Calculated properties

Crystal  System  Theory  Remark  Result
bare Ag(111) substrate  ordered monolayer of the alcohol C10H5F17O (R-OH → RO* + ½ H2, R = 1H,1H,2H,2H-perfluorodecyl), 2.78 molecules/nm², 1 per cell  rev-vdW-DF2  -  number of gauche defects in the chains 0 per cell; ⟨N_bonds⟩ (molecule–surface) 3 per molecule; mean d(O_mol–Ag_surf) 2.30 Å
bare (10-10) surface of GaN  ordered monolayer of the thiol C4H10S (R-SH → RS* + H*, R = butyl, H* on a surface anion), 2.43 molecules/nm², 2 per cell  rev-vdW-DF2  -  number of gauche defects in the chains 0 per cell; ⟨N_bonds⟩ (molecule–surface) 1.5 per molecule; mean d(S_mol–Ga_surf) 2.41 Å
uncovered (110) surface of TiO2 with the rutile structure  ordered monolayer of the phosphonic acid C4H11O3P (R-PO(OH)2 → RPO3H* + H*, R = butyl, H* on a surface anion), 3.49 molecules/nm², 2 per cell  rev-vdW-DF2  sensitive to the slab's thickness; protons moved, so the layer isn't quite the equation's product  number of gauche defects in the chains 0 per cell; ⟨N_bonds⟩ (molecule–surface) 1.5 per molecule; mean d(O_mol–Ti_surf) 2.08 Å
bare AlN(10-10)  ordered monolayer of the phosphonic acid C11H26NO3P (R-PO(OH)2 → RPO3H* + H*, R = 11-aminoundecyl, H* on a surface anion), 2.59 molecules per nm², 2 per cell  rev-vdW-DF2  protons moved, so the layer isn't quite the equation's product  number of gauche defects in the chains 0 per cell; ⟨N_bonds⟩ (molecule–surface) 2 per molecule; mean d(O_mol–Al_surf) 1.76 Å
bare Ta(110) substrate  ordered monolayer of the alcohol C10H5F17O (R-OH → RO* + ½ H2, R = 1H,1H,2H,2H-perfluorodecyl), 3.26 molecules/nm², 1 per cell  rev-vdW-DF2  -  number of gauche defects in the chains 0 per cell; ⟨N_bonds⟩ (molecule–surface) 3 per molecule; mean d(O_mol–Ta_surf) 2.23 Å
bare (110) surface of RuAl  ordered monolayer of the amine C18H39N (R-NH2 → RNH2*, R = octadecyl), 5.32 molecules/nm², 2 per cell  rev-vdW-DF2  r2SCAN+rVV10's magnetism here may be an artefact  number of gauche defects in the chains 0 per cell; ⟨N_bonds⟩ (molecule–surface) 1 per molecule; mean d(N_mol–Ru_surf) 2.27 Å
bare (100) surface of TiN  ordered monolayer of the phosphonic acid C6H6F9O3P (R-PO(OH)2 → RPO3H* + ½ H2, R = 1H,1H,2H,2H-perfluorohexyl), 3.2 molecules/nm², 2 per cell  rev-vdW-DF2  -  number of gauche defects in the chains 0 per cell; ⟨N_bonds⟩ (molecule–surface) 2 per molecule; mean d(O_mol–Ti_surf) 2.09 Å
bare Rh(111) substrate  ordered monolayer of the phosphonic acid C18H39O3P (R-PO(OH)2 → RPO3* + H2, R = octadecyl), 4.6 molecules/nm², 2 per cell  rev-vdW-DF2  -  number of gauche defects in the chains 0 per cell; ⟨N_bonds⟩ (molecule–surface) 3 per molecule; mean d(O_mol–Rh_surf) 2.03 Å
bare Au(111) substrate  ordered monolayer of the alcohol C4H10O (R-OH → RO* + ½ H2, R = butyl), 3.92 molecules/nm², 2 per cell  rev-vdW-DF2  without the herringbone reconstruction  number of gauche defects in the chains 0 per cell; ⟨N_bonds⟩ (molecule–surface) 2.5 per molecule; mean d(O_mol–Au_surf) 2.32 Å
Si(111), with one H on each top Si atom  ordered monolayer of the alkene C13H27N (Si-H* + R-CH=CH2 → Si-CH2CH2R*, R = 11-aminoundecyl), 5.21 molecules per nm², 2 per cell  rev-vdW-DF2  -  number of gauche defects in the chains 0 per cell; ⟨N_bonds⟩ (molecule–surface) 1 per molecule; mean d(C_mol–Si_surf) 1.94 Å
m-HfO2(-111) (hydroxylated, terminal OH 2.3/nm², bridging OH 2.3/nm²)  ordered monolayer of the aminosilane C16H37NSi (O-H* + R-SiMe2(NMe2) → O-SiMe2R* + HNMe2, R = dodecyl), 2.29 molecules/nm², 1 per cell  rev-vdW-DF2  -  number of gauche defects in the chains 0 per cell; ⟨N_bonds⟩ (molecule–surface) 1 per molecule; Si_ads–O_surf bond distance 1.66 Å
bare WC(0001), ending in W  ordered monolayer of the phosphonic acid C4H11O3P (R-PO(OH)2 → RPO3H* + ½ H2, R = butyl), 4.55 molecules/nm², 1 per cell  rev-vdW-DF2  -  number of gauche defects in the chains 0 per cell; ⟨N_bonds⟩ (molecule–surface) 3 per molecule; mean d(O_mol–W_surf) 2.24 Å